- BiLaO4 [C2/c]: Boltzmann equation in r2SCAN share of the lattice thermal conductivity that is tunnelling between modes at 300 K by the Boltzmann equation in r2SCAN 7.09 %, ratio of the best direction's lattice thermal conductivity to the worst's at 300 K by the Boltzmann equation in r2SCAN 1.47, lattice thermal conductivity in its worst direction at 300 K by the Boltzmann equation in r2SCAN 3.72 W/(m K), mean width of the phonons, as a share of their frequency, in r2SCAN at 300 K 2.4 %, mean lattice thermal conductivity at 300 K by the Boltzmann equation in r2SCAN 4.38 W/(m K)
- InVTiC [P-3m1]: DFT (r2SCAN) calculated band gap 0.0 eV
- SnCdCu2Te2Se2 (011) surface [Fmm2]: r2SCAN+rVV10 surface energy 0.5 J/m²
- AlSb2Te (102) surface [P4/mmm]: r2SCAN+rVV10 surface energy 0.5 J/m²
- In2AuCa (041) surface [Cmcm]: DFT (r2SCAN) surface energy 0.8 J/m²
- VAlO3 [R-3]: r2SCAN+U (remark: the magnetic order is undecided) net moment 0.0 μB per atom
- V4SnO12 [C2]: r2SCAN+rVV10 energy of formation -2.4 eV per atom
- 1T-PtSe2: optB86b-vdW net moment 0.0 μB per atom
- CuGd3O6 [P-1]: PBEsol, on the structure from r2SCAN+U electronic permittivity in PBEsol 6.84
- MoCrLaCaO6 (010) surface [Pc]: DFT (r2SCAN) ionization potential 4.0 eV
- AlTc2 [I4/mmm]: DFT (r2SCAN) shear modulus 133 GPa, Young's modulus 337 GPa
- GaAlP2 [P-4m2]: ensemble Monte Carlo (on r2SCAN's valleys corrected by HSE06) drift velocity of electrons at 100 kV/cm 1.29 10⁷ cm/s